First-principles data

Crystal & Symmetry & Case & Theory & Remark & Result \\
\hline
NiSi & Pnma & Ag migration by the vacancy mechanism, on Ni's site, paired with a vacancy of Ni, axes b < a < c & optB86b-vdW on r2SCAN geometries & the same calculation in r2SCAN missed its lab check; an upper bound & Q at fixed vacancy concentration 2.34 eV \\
formation of the NiH⁺/H⁻ ion pair in electron collisions with free NiH$_{2}$ molecules & - & - & B2GP-PLYP-D3(BJ)//ωB97X-D3(BJ) & not checked against measurements; a ground state's spin is unsure & thermochemical onset at 0 K 9.83 eV \\
the reaction AlH3(N(CH3)3)* → AlH3* + N(CH3)3* on Rh(111) & - & - & RPBE//rev-vdW-DF2 & this method puts whole depositions too far uphill & ΔE$_{rxn}$ (species adsorbed separately) 0.73 eV \\
gas-phase silylation reaction GeCl$_{4}$ + SiH$_{4}$ → GeCl$_{3}$SiH$_{3}$ + HCl & - & - & transition-state theory with Eckart tunneling on ωB97M-V//ωB97X-D3(BJ) & not checked against measurements & log₁₀ reaction probability per collision (100 °C, high-pressure limit) -37.3; log₁₀ reaction probability per collision (200 °C, high-pressure limit) -30.1; log₁₀ reaction probability per collision (300 °C, high-pressure limit) -25.4; log₁₀ reaction probability per collision (400 °C, high-pressure limit) -22.0 \\
clean α-Al$_{2}$O$_{3}$(0001) surface & - & N atom (in C6H18N3Zr; bonded to 2 C and Zr, and to Al of the surface; one of 2 alike) of reacted ZrCp(NMe2)3 (split into C6H18N3Zr (on Al and O) and C5H5 (on Al)), 0.73 nm⁻² coverage & r2SCAN+rVV10 & other products may be lower & d$_{min}$(N–C) 1.47 angstrom; max. N-C bond distance 1.48 angstrom; d(N–Zr) 2.34 angstrom; interatomic distance of the N-Al bond (adsorbate to substrate) 1.91 angstrom; vertical distance above the highest heavy atom of the adsorbate-free surface 2.2 angstrom \\
slab model of the monoclinic HfO$_{2}$ (010) surface (P21/c, free-standing, 6 cation layers) & - & after replacement of 1 O with 1 NH per 26 Å² on each of the two surfaces & r2SCAN on r2SCAN+rVV10 geometries & not checked against measurements & surface energy (mean of both faces, relative to the crystal and free NH3 and H2O at 0 K) 2.24 J/m²; energy measured from bulk monoclinic (P21/c) and reservoirs of free NH$_{3}$ and H$_{2}$O at 0 K 614.0 meV per cation; E$_{sub}$ per O replaced by NH (referenced to the clean slab, NH$_{3}$ consumed, H$_{2}$O formed, negative if favored) 1.113 eV \\
star-C4 adsorbed on Si-terminated NiSi2(111) & - & star-C4: three bare carbon atoms around a fourth & rev-vdW-DF2 & the surface itself rearranges & net adsorbate charge (Bader partitioning of the electron density) -4.38 e; adsorption-induced work function shift Δφ for a surface area of 1.15 nm² per adsorbate -0.09 eV; wavenumber of the stiffest harmonic adsorbate mode 1293 cm-1 \\
bromine-passivated (2×1) reconstruction of the silicon (001) surface, outside the reaction site & - & reaction Si2H6(g) → Si2H5* + H* (dissociative adsorption) at the two atoms of one dimer (bare Si and bare Si), 2.36 nm² slab cell & transition-state theory on HSE06-D3(BJ)//r2SCAN+rVV10 with a CCSD(T) cluster correction & r2SCAN+rVV10 missed its lab check on barriers & log10 of the rate coefficient in s⁻¹ for crossing the barrier out of the adsorbed state at 800 °C 11.1; log10 of the rate coefficient in s⁻¹ for crossing the barrier out of the adsorbed state at 1000 °C 11.3 \\